formula  system  theory  remark  result
the reaction Ni(iPr-amd)* → Ni(CH3CH(CH2)NC(CH3)NCH(CH3)CH3)* + H* on Al/Ni-terminated NiAl(110)  iPr-amd: N,N'-diisopropylacetamidinate  RPBE//rev-vdW-DF2  this method puts whole depositions too far uphill  ΔE of reaction with adsorbates at infinite separation 0.84 eV
gas-phase reaction CH3N(CH3)CHCHN(CH3)CH3 → CH3N(CH3)CCH + HN(CH3)2  -  CCSD(T)//PBE0-D3(BJ)  not checked against measurements  ΔrH(298 K) 154.1 kJ/mol
α-cristobalite SiO2(101) slab bearing 4.9 single silanols (≡Si-OH) per square nanometer of surface  band of the Si-O stretch of OH bonded to Hf and Si (mixed with the motion of the slab's own bonds; one mode per cell) at the reacting site after the step Hf-O-H* + SiH3(NiPr2) → Hf-O-SiH3* + HNiPr2 (earlier: HfCl4 binds at O-H and loses Cl as HCl, then H2O replaces the grafted group's Cl with OH, releasing HCl (three times)), simulation cell of 1.6 nm²  rev-vdW-DF2  the product may have lower forms  ⟨d⟩ of the stretching bonds 1.682 Å
an adlayer of NO on Si-terminated TiSi(210) (axes b < c < a)  0.97 nm² cell  RPBE//rev-vdW-DF2  not checked against measurements; the surface itself rearranges; at best metastable in rev-vdW-DF2  average binding energy per adsorbate at 12.3 per nm², with negative meaning bound -1.28 eV